Relaxed structures from a DFT study of interstitial C near the interface of SiO2 on 4H-SiC(11-20)

They can include metastable forms and reference structures, such as a clean host or a free molecule. Learned potentials proposed many of the starting structures, and made any amorphous part.

A periodic cell (C81H4O57Si106), relaxed in r2SCAN:
248
Lattice="10.6618 0 0 0 10.0772 0 0.455 0.5969 26.1351" pbc="T T T"
C 4.477 7.056 0.455
Si 2.808 0.16 0.65
C 2.825 2.075 0.608
C 8.082 2.067 0.567
Si 4.554 5.175 0.64
Si 8.041 0.19 0.74
Si 1.022 2.648 0.786
Si 6.31 2.677 0.825
C 0.91 4.542 0.762
C 6.323 4.569 0.799
Si 9.874 5.348 0.752
C 10.001 7.219 0.758
C 1.065 9.527 0.788
Si 1.122 7.68 0.905
C 6.816 8.091 1.179
C 6.482 9.463 1.162
Si 3.7 2.69 2.206
Si 9.01 2.737 2.158
C 3.686 4.583 2.211
Si 3.772 7.73 2.179
C 3.702 9.63 2.221
Si 0.126 0.202 2.261
C 0.12 2.086 2.285
C 5.459 2.059 2.344
C 8.999 4.649 2.257
Si 1.906 5.183 2.271
Si 7.218 5.275 2.274
C 2.007 7.056 2.349
C 7.219 7.221 2.305
Si 9.076 7.823 2.279
C 9.027 9.694 2.27
Si 5.476 0.18 2.42
Si 2.811 0.186 3.778
Si 8.133 0.22 3.82
C 2.798 2.084 3.762
C 8.136 2.116 3.754
Si 1.016 2.708 3.813
Si 6.359 2.729 3.833
C 1.018 4.591 3.815
C 6.356 4.625 3.817
Si 4.579 5.233 3.772
Si 9.906 5.233 3.802
C 4.619 7.131 3.762
C 9.928 7.136 3.807
Si 1.061 7.744 3.826
C 1.041 9.634 3.793
Si 6.375 7.788 3.886
C 6.36 9.657 3.947
Si 0.149 0.194 5.342
C 0.138 2.087 5.349
Si 3.691 2.717 5.318
Si 9.026 2.721 5.319
C 3.693 4.607 5.319
C 9.027 4.609 5.341
Si 1.918 5.232 5.343
Si 3.706 7.757 5.314
C 3.695 9.646 5.335
C 9.034 9.652 5.347
Si 5.468 0.212 5.418
C 5.469 2.106 5.371
Si 7.251 5.24 5.356
C 1.931 7.127 5.357
C 7.272 7.129 5.377
Si 9.041 7.763 5.352
Si 2.805 0.198 6.873
Si 8.141 0.203 6.888
C 2.804 2.093 6.861
C 8.136 2.098 6.867
Si 1.028 2.716 6.886
Si 6.359 2.724 6.898
C 1.034 4.604 6.883
C 6.364 4.609 6.889
Si 4.588 5.237 6.864
Si 9.922 5.238 6.876
C 4.597 7.132 6.853
C 9.931 7.134 6.881
Si 1.043 7.757 6.887
Si 6.372 7.76 6.898
C 1.033 9.644 6.883
C 6.365 9.648 6.929
Si 5.474 0.201 8.444
Si 10.804 0.201 8.423
C 5.47 2.096 8.434
C 10.801 2.095 8.432
Si 3.693 2.717 8.403
Si 9.026 2.72 8.412
C 3.703 4.605 8.405
C 9.035 4.608 8.411
Si 1.928 5.237 8.419
Si 7.26 5.24 8.421
C 1.934 7.133 8.415
C 7.267 7.132 8.421
Si 3.709 7.756 8.394
Si 9.041 7.759 8.417
C 3.697 9.645 8.411
C 9.031 9.647 8.42
C 2.8 2.089 9.932
Si 4.599 5.234 9.944
Si 9.932 5.239 9.942
C 4.607 7.128 9.918
C 9.94 7.133 9.945
Si 6.382 7.758 9.949
Si 2.804 10.273 9.948
C 8.134 2.096 9.952
Si 1.028 2.72 9.977
Si 6.358 2.719 9.972
C 1.044 4.606 9.961
C 6.375 4.606 9.958
Si 1.049 7.76 9.951
C 6.362 9.647 9.971
C 1.028 9.651 9.962
Si 8.138 10.277 9.955
Si 3.721 7.743 11.447
C 5.458 2.097 11.514
C 10.788 2.11 11.541
Si 3.682 2.71 11.463
Si 9.019 2.722 11.488
C 3.712 4.592 11.48
C 9.052 4.609 11.476
Si 1.946 5.239 11.496
Si 7.275 5.238 11.487
C 1.947 7.133 11.474
C 7.3 7.133 11.468
Si 9.069 7.765 11.484
C 3.694 9.633 11.483
C 9.025 9.651 11.487
Si 5.458 10.283 11.496
Si 10.798 10.289 11.506
C 2.75 2.065 12.943
C 4.672 7.065 12.913
C 8.1 2.077 13.017
C 6.397 4.6 13.04
Si 4.617 5.189 13.021
Si 9.97 5.262 12.99
C 9.973 7.144 13.024
Si 1.091 7.773 13.024
Si 6.405 7.77 12.974
C 1.015 9.65 13.04
C 6.325 9.66 13.022
Si 2.781 10.263 13.016
Si 8.102 10.258 13.02
Si 6.347 2.718 13.066
Si 1.033 2.754 13.095
C 1.099 4.65 13.068
Si 3.879 7.708 14.408
Si 3.584 2.624 14.466
Si 8.988 2.763 14.463
C 9.057 4.641 14.497
Si 7.308 5.331 14.514
C 2.098 7.231 14.527
C 7.284 7.19 14.514
C 3.741 9.55 14.499
C 9.006 9.587 14.5
Si 10.716 10.242 14.55
C 5.372 2.069 14.592
C 10.731 2.062 14.627
C 3.744 4.529 14.606
Si 2.011 5.354 14.615
Si 9.042 7.732 14.551
Si 5.466 10.252 14.608
H 8.512 9.959 15.406
H 2.882 2.118 15.661
O 4.779 7.287 15.745
O 0.979 5.075 15.841
O 3.074 9.502 15.821
O 5.483 2.725 15.905
O 6.459 5.035 15.877
Si 10.035 5.341 15.936
O 9.723 6.952 15.874
O 0.579 9.472 15.897
O 6.214 9.494 15.864
O 8.436 2.382 15.975
O 0.325 2.452 16.044
Si 5.009 4.32 16
Si 6.315 7.846 15.977
Si 1.809 8.417 15.954
Si 9.656 2.84 16.972
O 9.607 4.462 17.242
O 1.738 7.54 17.294
O 4.384 4.654 17.438
O 6.982 7.505 17.415
O 9.582 2.101 18.368
Si 1.854 7.746 18.883
Si 7.225 8.118 18.903
Si 4.59 4.205 18.965
O 8.715 8.771 18.996
O 3.445 7.965 19.122
O 5.955 9.112 19.144
O 3.985 2.74 19.171
O 0.781 8.917 19.234
O 6.16 4.171 19.327
O 3.698 10.37 19.593
O 1.493 6.433 19.768
Si 4.48 9 19.803
O 3.818 5.215 19.935
Si 10.001 9.154 19.936
Si 9.309 2.054 19.954
O 7.147 7.019 20.073
Si 3.29 1.705 20.171
O 1.7 1.964 20.196
O 7.764 2.341 20.311
O 9.784 0.597 20.402
Si 6.879 3.638 20.677
O 10.165 3.147 20.776
Si 2.503 5.636 20.762
Si 1.008 2.925 21.299
O 7.744 4.837 21.3
O 10.083 8.325 21.318
O 1.74 4.362 21.377
O 4.631 8.609 21.36
Si 7.213 6.339 21.537
O 3.704 1.81 21.726
O 5.774 3.306 21.792
O 3.052 6.556 21.974
O 5.732 6.398 22.21
Si 4.42 7.343 22.339
O 8.285 7.006 22.528
Si 4.987 2.178 22.615
Si 9.183 8.329 22.65
O 5.912 0.873 22.731
O 8.229 9.638 22.672
O 1.058 2.228 22.774
Si 7.178 10.449 23.59
O 4.238 7.905 23.834
O 9.961 3.5 24.039
O 10.131 8.299 23.969
O 7.903 1.731 24.106
O 4.514 2.734 24.051
Si 0.847 3.022 24.17
O 2.209 3.936 24.33
O 7.566 4.273 24.425
O 6.53 9.415 24.649
Si 8.587 3.031 24.782
O 7.13 6.948 24.86
Si 3.634 3.583 25.105
Si 3.788 8.354 25.3
Si 7.722 5.554 25.402
Si 10.269 8.977 25.427
O 4.331 5.012 25.471
O 3.825 9.996 25.473
O 9.332 5.639 25.632
O 2.309 7.77 25.647
O 0.898 10.002 25.576
O 9.045 10.017 25.582
O 0.764 2.429 25.679
Si 6.562 8.211 25.721
H 5.982 2.772 25.825
H 1.894 5.519 26.02

A periodic cell (C81H4O57Si106, charge +2), relaxed in HSE06:
248
Lattice="10.6618 0 0 0 10.0772 0 0.455 0.5969 26.1351" pbc="T T T"
C 4.434 7.066 0.475
Si 2.765 0.172 0.627
C 2.82 2.08 0.6
C 8.091 2.071 0.584
Si 4.542 5.166 0.657
Si 8.199 0.233 0.806
Si 1.02 2.655 0.777
Si 6.312 2.685 0.811
C 0.923 4.546 0.775
C 6.321 4.574 0.8
Si 9.895 5.339 0.775
C 10.01 7.21 0.776
C 1.039 9.525 0.783
Si 1.125 7.679 0.913
C 6.587 9.4 1.342
C 6.779 8.095 1.371
Si 3.676 2.7 2.199
Si 9.028 2.741 2.185
C 3.686 4.586 2.22
Si 3.745 7.724 2.199
C 3.661 9.626 2.2
Si 0.166 0.209 2.284
C 0.129 2.085 2.285
C 5.449 2.07 2.326
C 9.014 4.641 2.271
Si 1.905 5.178 2.285
Si 7.236 5.222 2.278
C 7.292 7.166 2.289
Si 9.155 7.816 2.31
C 9.065 9.682 2.312
Si 5.346 0.24 2.416
C 2.005 7.052 2.355
C 4.633 7.127 3.747
Si 2.797 0.192 3.792
Si 8.166 0.234 3.841
C 2.801 2.083 3.754
C 8.142 2.115 3.754
Si 1.021 2.708 3.823
Si 6.367 2.728 3.836
C 1.027 4.587 3.821
C 6.363 4.622 3.812
Si 4.582 5.223 3.78
Si 9.92 5.222 3.824
C 9.95 7.125 3.825
Si 1.078 7.738 3.845
C 1.047 9.627 3.801
C 6.388 9.641 3.826
Si 6.373 7.77 3.908
C 0.143 2.083 5.345
C 5.477 2.097 5.348
Si 3.694 2.714 5.319
Si 9.036 2.719 5.335
C 3.704 4.602 5.313
C 9.034 4.604 5.343
Si 3.716 7.748 5.323
C 3.709 9.64 5.309
C 9.041 9.646 5.344
Si 0.157 0.194 5.356
Si 5.466 0.216 5.387
Si 1.928 5.225 5.355
Si 7.263 5.227 5.364
C 1.948 7.12 5.357
C 7.287 7.122 5.361
Si 9.058 7.758 5.368
C 2.812 2.087 6.846
C 4.609 7.125 6.84
Si 2.814 0.195 6.872
Si 8.152 0.201 6.891
C 8.143 2.091 6.859
Si 1.036 2.711 6.892
Si 6.369 2.717 6.898
C 1.043 4.599 6.878
C 6.372 4.602 6.877
Si 4.597 5.229 6.869
Si 9.933 5.232 6.887
C 9.943 7.128 6.876
Si 1.055 7.751 6.896
Si 6.378 7.751 6.898
C 1.044 9.638 6.873
C 6.377 9.639 6.873
Si 0.151 0.197 8.423
Si 5.477 0.197 8.424
C 0.146 2.089 8.42
C 5.477 2.088 8.413
Si 3.7 2.711 8.399
Si 9.035 2.715 8.415
C 3.711 4.599 8.393
C 9.042 4.602 8.402
Si 1.938 5.23 8.423
Si 7.269 5.232 8.421
C 1.945 7.125 8.407
C 7.278 7.126 8.402
Si 3.716 7.748 8.394
Si 9.051 7.753 8.42
C 3.707 9.637 8.39
C 9.039 9.641 8.404
C 2.807 2.081 9.912
C 8.139 2.088 9.937
C 1.052 4.599 9.949
C 6.382 4.599 9.943
Si 4.608 5.228 9.94
Si 9.941 5.232 9.942
C 4.617 7.12 9.901
C 9.949 7.126 9.932
Si 1.056 7.753 9.949
Si 6.389 7.751 9.941
C 1.036 9.644 9.945
C 6.37 9.64 9.937
Si 2.811 10.267 9.94
Si 8.145 10.272 9.948
Si 1.035 2.713 9.974
Si 6.366 2.712 9.964
Si 3.689 2.704 11.45
C 7.308 7.126 11.449
Si 3.728 7.736 11.438
C 5.464 2.089 11.491
C 10.794 2.103 11.523
Si 9.025 2.715 11.481
C 3.719 4.585 11.463
C 9.057 4.602 11.462
Si 1.954 5.232 11.49
Si 7.282 5.231 11.48
C 1.955 7.125 11.46
Si 9.076 7.758 11.477
C 3.701 9.626 11.461
C 9.031 9.644 11.467
Si 5.463 10.276 11.476
Si 10.804 10.282 11.495
C 2.754 2.057 12.918
C 4.68 7.057 12.893
C 8.106 2.07 13
Si 6.353 2.71 13.05
C 6.403 4.592 13.021
Si 4.623 5.181 13.009
Si 9.976 5.254 12.979
C 9.981 7.136 13.006
Si 1.098 7.767 13.014
Si 6.41 7.764 12.96
C 1.022 9.643 13.017
C 6.329 9.653 12.995
Si 2.787 10.256 12.999
Si 8.107 10.251 13.002
Si 1.038 2.746 13.081
C 1.104 4.643 13.052
Si 3.592 2.618 14.441
Si 8.999 2.755 14.448
Si 3.886 7.706 14.39
C 9.061 4.634 14.479
Si 7.313 5.325 14.499
C 2.106 7.227 14.514
C 7.289 7.184 14.497
Si 9.048 7.724 14.534
C 3.74 9.548 14.484
C 9.011 9.58 14.476
Si 10.72 10.238 14.526
C 5.379 2.066 14.571
C 10.743 2.059 14.609
C 3.748 4.522 14.582
Si 2.018 5.351 14.598
Si 5.467 10.248 14.585
H 8.517 9.955 15.38
H 2.892 2.11 15.637
O 4.784 7.288 15.721
O 0.985 5.079 15.819
O 3.079 9.501 15.786
O 6.222 9.489 15.831
O 5.492 2.719 15.863
O 6.455 5.034 15.854
Si 10.043 5.337 15.916
O 9.725 6.943 15.851
Si 1.815 8.422 15.939
O 0.585 9.47 15.866
O 8.464 2.37 15.963
O 0.344 2.455 15.998
Si 5.013 4.308 15.977
Si 6.316 7.845 15.959
Si 9.69 2.836 16.945
O 9.626 4.453 17.219
O 1.732 7.58 17.3
O 4.38 4.63 17.413
O 6.962 7.512 17.41
O 9.652 2.098 18.346
Si 4.56 4.213 18.947
Si 1.813 7.764 18.891
Si 7.198 8.124 18.894
O 8.676 8.793 18.993
O 5.918 9.096 19.15
O 3.998 2.736 19.176
O 3.398 7.973 19.167
O 6.119 4.224 19.348
O 0.731 8.917 19.264
O 3.677 10.376 19.623
O 1.449 6.455 19.782
Si 4.449 9.003 19.812
Si 9.313 2.07 19.914
O 3.756 5.208 19.908
Si 9.948 9.172 19.94
O 7.154 7.047 20.094
Si 3.284 1.721 20.172
O 1.7 1.999 20.205
O 7.763 2.376 20.221
O 9.737 0.612 20.413
Si 6.88 3.648 20.645
O 10.147 3.151 20.774
Si 2.468 5.654 20.754
Si 0.99 2.956 21.291
O 7.737 4.839 21.296
O 9.987 8.359 21.341
O 1.703 4.396 21.403
O 4.621 8.619 21.377
Si 7.206 6.334 21.53
O 3.7 1.835 21.732
O 5.834 3.259 21.803
O 3.048 6.555 21.978
O 5.729 6.399 22.224
Si 4.415 7.338 22.321
Si 4.976 2.192 22.615
O 8.249 6.971 22.588
Si 9.127 8.308 22.68
O 5.855 0.864 22.844
O 1.044 2.262 22.777
O 8.123 9.572 22.819
Si 7.135 10.485 23.676
O 4.284 7.894 23.852
O 4.511 2.781 24.05
O 10.104 8.299 23.99
O 7.913 1.749 24.15
O 9.957 3.54 24.056
Si 0.842 3.052 24.16
O 2.192 3.972 24.356
O 7.564 4.322 24.459
Si 8.59 3.071 24.774
O 6.492 9.599 24.914
O 7.271 7.105 25.048
Si 3.621 3.607 25.093
Si 3.74 8.358 25.273
Si 7.753 5.597 25.436
Si 10.254 8.956 25.439
O 4.324 5.027 25.491
O 3.789 9.992 25.47
O 2.277 7.774 25.637
O 0.843 10.017 25.613
O 0.758 2.446 25.672
O 9.354 5.628 25.662
O 8.994 9.964 25.669
H 5.998 2.752 25.811
Si 6.429 8.256 25.778
H 1.897 5.525 26.029

A periodic cell (C81H4O57Si106, charge +2), relaxed in HSE06:
248
Lattice="10.6618 0 0 0 10.0772 0 0.455 0.5969 26.1351" pbc="T T T"
C 4.433 7.069 0.474
Si 2.764 0.174 0.625
C 2.819 2.082 0.599
C 8.09 2.073 0.582
Si 4.541 5.169 0.656
Si 8.198 0.235 0.804
Si 1.019 2.657 0.775
Si 6.311 2.687 0.809
C 0.922 4.548 0.774
C 6.32 4.576 0.799
Si 9.895 5.341 0.773
C 10.009 7.212 0.774
C 1.039 9.527 0.782
Si 1.124 7.681 0.912
C 6.587 9.401 1.339
C 6.779 8.097 1.37
Si 3.675 2.701 2.198
Si 9.028 2.743 2.183
C 3.686 4.587 2.218
Si 3.744 7.726 2.198
C 3.66 9.628 2.198
Si 0.166 0.211 2.282
C 0.128 2.087 2.284
C 5.448 2.072 2.324
C 9.014 4.643 2.269
Si 1.905 5.18 2.284
Si 7.235 5.224 2.277
C 7.291 7.168 2.287
Si 9.155 7.818 2.309
C 9.064 9.684 2.31
Si 5.346 0.242 2.414
C 2.004 7.054 2.353
C 4.632 7.129 3.745
Si 2.796 0.194 3.79
Si 8.166 0.236 3.84
C 2.8 2.086 3.753
C 8.141 2.117 3.752
Si 1.02 2.709 3.822
Si 6.367 2.73 3.834
C 1.027 4.589 3.82
C 6.363 4.624 3.811
Si 4.581 5.225 3.779
Si 9.92 5.224 3.823
C 9.949 7.127 3.823
Si 1.078 7.74 3.844
C 1.046 9.629 3.799
C 6.387 9.643 3.825
Si 6.372 7.772 3.907
C 0.143 2.085 5.343
C 5.477 2.099 5.347
Si 3.693 2.716 5.317
Si 9.036 2.721 5.333
C 3.703 4.604 5.312
C 9.034 4.606 5.341
Si 3.716 7.75 5.321
C 3.709 9.642 5.308
C 9.04 9.648 5.342
Si 0.157 0.196 5.354
Si 5.466 0.218 5.386
Si 1.928 5.227 5.354
Si 7.262 5.229 5.362
C 1.948 7.122 5.355
C 7.287 7.124 5.36
Si 9.057 7.76 5.366
C 2.812 2.09 6.844
C 4.608 7.128 6.839
Si 2.814 0.197 6.871
Si 8.152 0.203 6.89
C 8.142 2.093 6.858
Si 1.036 2.713 6.891
Si 6.369 2.719 6.896
C 1.043 4.601 6.877
C 6.371 4.604 6.876
Si 4.597 5.231 6.868
Si 9.933 5.234 6.886
C 9.943 7.13 6.874
Si 1.055 7.753 6.894
Si 6.378 7.754 6.897
C 1.044 9.64 6.871
C 6.376 9.641 6.872
Si 0.151 0.199 8.422
Si 5.477 0.199 8.422
C 0.146 2.091 8.418
C 5.476 2.09 8.412
Si 3.7 2.713 8.398
Si 9.035 2.717 8.414
C 3.711 4.601 8.392
C 9.042 4.604 8.401
Si 1.937 5.232 8.422
Si 7.269 5.234 8.42
C 1.945 7.127 8.405
C 7.277 7.128 8.401
Si 3.716 7.75 8.393
Si 9.051 7.755 8.418
C 3.707 9.639 8.389
C 9.039 9.643 8.403
C 2.807 2.083 9.911
C 8.139 2.09 9.936
C 1.051 4.601 9.948
C 6.382 4.601 9.941
Si 4.607 5.229 9.939
Si 9.941 5.234 9.941
C 4.617 7.122 9.9
C 9.949 7.128 9.931
Si 1.056 7.755 9.948
Si 6.389 7.753 9.94
C 1.036 9.646 9.944
C 6.37 9.642 9.936
Si 2.811 10.269 9.939
Si 8.145 10.274 9.947
Si 1.034 2.715 9.973
Si 6.365 2.714 9.963
Si 3.689 2.706 11.449
C 7.308 7.128 11.447
Si 3.728 7.738 11.437
C 5.464 2.091 11.49
C 10.794 2.105 11.521
Si 9.025 2.716 11.48
C 3.719 4.587 11.461
C 9.057 4.604 11.461
Si 1.954 5.234 11.489
Si 7.282 5.232 11.479
C 1.955 7.128 11.459
Si 9.076 7.76 11.476
C 3.701 9.628 11.46
C 9.031 9.646 11.466
Si 5.463 10.278 11.475
Si 10.804 10.284 11.494
C 2.754 2.059 12.917
C 4.68 7.059 12.892
C 8.106 2.071 12.999
Si 6.353 2.712 13.049
C 6.403 4.594 13.02
Si 4.623 5.183 13.008
Si 9.976 5.256 12.978
C 9.981 7.138 13.005
Si 1.098 7.769 13.013
Si 6.41 7.766 12.959
C 1.022 9.645 13.016
C 6.329 9.655 12.994
Si 2.787 10.258 12.998
Si 8.107 10.252 13.001
Si 1.038 2.748 13.079
C 1.104 4.644 13.05
Si 3.591 2.62 14.44
Si 8.999 2.757 14.447
Si 3.886 7.708 14.389
C 9.061 4.636 14.478
Si 7.313 5.327 14.498
C 2.106 7.229 14.513
C 7.289 7.186 14.496
Si 9.048 7.726 14.533
C 3.74 9.549 14.483
C 9.011 9.582 14.475
Si 10.72 10.24 14.525
C 5.379 2.068 14.57
C 10.743 2.061 14.608
C 3.748 4.524 14.581
Si 2.018 5.352 14.597
Si 5.467 10.249 14.585
H 8.516 9.957 15.379
H 2.892 2.112 15.636
O 4.783 7.289 15.72
O 0.986 5.08 15.818
O 3.079 9.502 15.785
O 6.222 9.49 15.831
O 5.491 2.721 15.862
O 6.456 5.036 15.853
Si 10.043 5.338 15.915
O 9.725 6.945 15.85
Si 1.815 8.423 15.938
O 0.585 9.472 15.865
O 8.465 2.372 15.962
O 0.345 2.457 15.997
Si 5.013 4.311 15.975
Si 6.316 7.846 15.958
Si 9.691 2.838 16.944
O 9.626 4.455 17.218
O 1.731 7.581 17.299
O 4.379 4.635 17.411
O 6.962 7.512 17.409
O 9.654 2.099 18.345
Si 4.559 4.218 18.945
Si 1.814 7.766 18.89
Si 7.199 8.124 18.893
O 8.678 8.792 18.99
O 5.921 9.098 19.148
O 3.98 2.747 19.174
O 3.398 7.982 19.163
O 6.117 4.216 19.343
O 0.731 8.918 19.263
O 3.69 10.383 19.627
O 1.453 6.457 19.782
Si 4.453 9.006 19.811
Si 9.314 2.07 19.913
O 3.765 5.221 19.906
Si 9.949 9.172 19.938
O 7.153 7.049 20.093
Si 3.281 1.725 20.172
O 1.695 1.987 20.209
O 7.764 2.374 20.22
O 9.736 0.613 20.412
Si 6.881 3.647 20.642
O 10.148 3.152 20.773
Si 2.472 5.655 20.752
Si 0.99 2.954 21.289
O 7.738 4.84 21.289
O 9.986 8.359 21.339
O 1.711 4.391 21.393
O 4.624 8.616 21.375
Si 7.206 6.334 21.529
O 3.699 1.846 21.732
O 5.837 3.261 21.803
O 3.049 6.554 21.98
O 5.73 6.397 22.224
Si 4.416 7.337 22.321
Si 4.977 2.197 22.614
O 8.25 6.97 22.587
Si 9.126 8.309 22.679
O 5.853 0.866 22.842
O 1.043 2.264 22.777
O 8.121 9.572 22.817
Si 7.133 10.487 23.673
O 4.284 7.895 23.851
O 4.513 2.785 24.049
O 10.103 8.301 23.989
O 7.913 1.751 24.146
O 9.956 3.543 24.055
Si 0.841 3.054 24.159
O 2.192 3.974 24.355
O 7.564 4.324 24.457
Si 8.589 3.073 24.772
O 6.491 9.601 24.912
O 7.27 7.107 25.046
Si 3.62 3.61 25.092
Si 3.74 8.36 25.271
Si 7.752 5.599 25.434
Si 10.254 8.958 25.437
O 4.322 5.03 25.49
O 3.789 9.993 25.468
O 2.277 7.776 25.636
O 0.843 10.018 25.611
O 0.757 2.448 25.672
O 9.353 5.631 25.661
O 8.993 9.966 25.667
H 5.997 2.754 25.81
Si 6.428 8.259 25.776
H 1.896 5.527 26.027

A periodic cell (C81H4O57Si106, charge +1, net moment 1 μB), relaxed in HSE06:
248
Lattice="10.6618 0 0 0 10.0772 0 0.455 0.5969 26.1351" pbc="T T T"
C 4.445 7.054 0.468
Si 2.781 0.161 0.65
C 2.823 2.073 0.613
C 8.088 2.06 0.592
Si 4.545 5.164 0.66
Si 8.133 0.204 0.803
Si 1.023 2.649 0.789
Si 6.312 2.678 0.831
C 0.917 4.541 0.776
C 6.322 4.568 0.81
Si 9.884 5.339 0.771
C 10.007 7.209 0.776
C 1.046 9.523 0.791
Si 1.123 7.676 0.918
C 6.779 8.064 1.235
C 6.54 9.43 1.254
Si 3.688 2.69 2.21
Si 9.02 2.737 2.182
C 3.686 4.579 2.224
Si 3.757 7.725 2.195
C 3.681 9.626 2.217
Si 0.148 0.203 2.283
C 0.125 2.083 2.292
C 5.454 2.06 2.343
C 9.007 4.642 2.271
Si 1.906 5.177 2.285
Si 7.23 5.254 2.281
C 7.257 7.208 2.292
Si 9.117 7.817 2.303
C 9.049 9.683 2.309
Si 5.412 0.205 2.424
C 2.008 7.05 2.359
Si 2.805 0.186 3.791
Si 8.144 0.226 3.842
C 2.799 2.081 3.763
C 8.139 2.115 3.76
Si 1.019 2.705 3.824
Si 6.363 2.728 3.84
C 1.023 4.587 3.824
C 6.362 4.625 3.817
Si 4.583 5.228 3.78
Si 9.914 5.225 3.819
C 4.631 7.129 3.754
C 9.939 7.127 3.82
Si 1.07 7.739 3.84
C 1.045 9.628 3.803
Si 6.382 7.784 3.893
C 6.367 9.653 3.902
Si 3.693 2.715 5.321
Si 9.031 2.719 5.331
C 3.7 4.604 5.318
C 9.031 4.606 5.345
Si 3.715 7.752 5.318
C 3.702 9.642 5.326
Si 0.152 0.193 5.353
Si 5.469 0.212 5.407
C 0.14 2.083 5.351
C 5.473 2.102 5.363
Si 1.925 5.227 5.352
Si 7.258 5.235 5.362
C 1.943 7.122 5.359
C 7.28 7.126 5.368
Si 9.049 7.759 5.363
C 9.037 9.648 5.351
C 4.605 7.128 6.846
Si 2.81 0.195 6.873
Si 8.145 0.201 6.892
C 2.808 2.09 6.854
C 8.139 2.094 6.865
Si 1.032 2.713 6.89
Si 6.364 2.72 6.899
C 1.04 4.601 6.882
C 6.369 4.605 6.884
Si 4.594 5.233 6.867
Si 9.929 5.235 6.883
C 9.939 7.13 6.879
Si 1.051 7.753 6.892
Si 6.377 7.756 6.897
C 1.039 9.64 6.879
C 6.371 9.644 6.906
Si 0.147 0.199 8.422
Si 5.476 0.198 8.433
C 5.473 2.091 8.423
C 10.804 2.092 8.425
Si 3.697 2.713 8.399
Si 9.031 2.717 8.413
C 3.708 4.602 8.397
C 9.04 4.604 8.405
Si 1.935 5.233 8.42
Si 7.266 5.236 8.42
C 1.942 7.128 8.409
C 7.274 7.128 8.409
Si 3.714 7.752 8.392
Si 9.047 7.756 8.417
C 3.703 9.641 8.399
C 9.036 9.644 8.412
C 2.803 2.085 9.918
C 8.136 2.092 9.942
C 6.379 4.603 9.947
Si 4.605 5.231 9.938
Si 9.938 5.236 9.939
C 4.614 7.124 9.905
C 9.947 7.129 9.935
Si 1.054 7.756 9.946
Si 6.387 7.755 9.941
Si 2.808 10.27 9.94
Si 8.142 10.275 9.949
Si 1.031 2.716 9.973
Si 6.362 2.715 9.965
C 1.049 4.603 9.952
C 1.033 9.648 9.95
C 6.367 9.643 9.952
Si 3.726 7.74 11.437
C 5.461 2.093 11.497
C 10.79 2.107 11.527
Si 3.686 2.707 11.45
Si 9.022 2.718 11.48
C 3.716 4.589 11.466
C 9.055 4.605 11.464
Si 1.951 5.236 11.487
Si 7.28 5.234 11.478
C 1.953 7.129 11.462
C 7.306 7.13 11.453
Si 9.074 7.762 11.475
C 3.699 9.63 11.467
C 9.029 9.648 11.472
Si 5.461 10.28 11.48
Si 10.801 10.286 11.494
C 2.751 2.061 12.922
C 4.679 7.061 12.895
C 8.103 2.074 13.003
C 6.401 4.596 13.024
Si 4.621 5.186 13.008
Si 9.974 5.258 12.977
C 9.98 7.14 13.008
Si 1.097 7.771 13.012
Si 6.409 7.768 12.96
C 1.02 9.647 13.021
C 6.327 9.657 13.001
Si 2.785 10.26 12.999
Si 8.105 10.254 13.004
Si 1.035 2.75 13.081
Si 6.35 2.714 13.05
C 1.102 4.646 13.053
Si 3.589 2.623 14.442
Si 8.996 2.76 14.448
Si 3.885 7.711 14.389
C 9.06 4.639 14.479
Si 7.311 5.33 14.498
C 2.105 7.231 14.512
C 7.288 7.189 14.498
Si 9.046 7.728 14.532
C 3.738 9.552 14.485
C 9.009 9.584 14.48
Si 10.718 10.242 14.527
C 5.377 2.071 14.572
C 10.74 2.063 14.612
C 3.747 4.527 14.584
Si 2.016 5.355 14.596
Si 5.465 10.252 14.585
H 8.516 9.957 15.384
H 2.893 2.118 15.641
O 4.783 7.295 15.723
O 0.984 5.083 15.819
O 3.076 9.505 15.787
O 6.218 9.496 15.834
O 5.492 2.723 15.865
O 6.455 5.039 15.855
Si 10.042 5.342 15.913
O 9.725 6.949 15.851
Si 1.814 8.423 15.936
O 0.583 9.472 15.868
O 8.459 2.378 15.964
O 0.339 2.459 16.003
Si 5.013 4.312 15.978
Si 6.316 7.852 15.958
Si 9.683 2.845 16.947
O 9.623 4.462 17.218
O 1.739 7.573 17.291
O 4.384 4.631 17.415
O 6.968 7.523 17.406
O 9.638 2.113 18.349
Si 4.566 4.208 18.949
Si 1.824 7.762 18.882
Si 7.202 8.125 18.895
O 8.685 8.785 19.002
O 5.926 9.103 19.15
O 3.991 2.736 19.172
O 3.409 7.976 19.152
O 0.742 8.919 19.24
O 6.126 4.205 19.342
O 3.681 10.377 19.612
O 1.46 6.452 19.769
Si 4.455 9.006 19.811
Si 9.315 2.074 19.922
O 3.767 5.21 19.903
Si 9.967 9.171 19.937
O 7.142 7.032 20.073
Si 3.288 1.718 20.176
O 1.704 1.993 20.21
O 7.767 2.374 20.242
O 9.753 0.614 20.397
Si 6.878 3.647 20.657
Si 2.477 5.652 20.749
O 10.156 3.153 20.776
Si 0.997 2.952 21.299
O 7.732 4.845 21.295
O 10.041 8.364 21.336
O 1.712 4.393 21.391
O 4.616 8.623 21.372
Si 7.206 6.344 21.525
O 3.71 1.826 21.731
O 5.817 3.271 21.802
O 3.051 6.558 21.965
O 5.73 6.415 22.214
Si 4.411 7.347 22.329
O 8.273 6.994 22.54
Si 4.986 2.185 22.623
Si 9.157 8.323 22.667
O 5.881 0.866 22.811
O 1.052 2.259 22.779
O 8.169 9.602 22.756
Si 7.15 10.454 23.653
O 4.247 7.897 23.846
O 10.112 8.301 23.987
O 4.51 2.763 24.054
O 9.956 3.505 24.065
O 7.909 1.718 24.159
Si 0.845 3.037 24.175
O 2.199 3.954 24.357
O 7.566 4.272 24.46
Si 8.591 3.031 24.799
O 6.505 9.489 24.8
O 7.179 6.987 24.925
Si 3.627 3.592 25.109
Si 3.756 8.354 25.292
Si 7.735 5.555 25.425
Si 10.263 8.961 25.442
O 4.327 5.013 25.493
O 3.803 9.989 25.484
O 2.285 7.772 25.647
O 0.867 10.007 25.61
O 0.767 2.434 25.683
O 9.339 5.631 25.658
Si 6.487 8.19 25.745
O 9.017 9.976 25.65
H 5.992 2.756 25.83
H 1.896 5.52 26.032
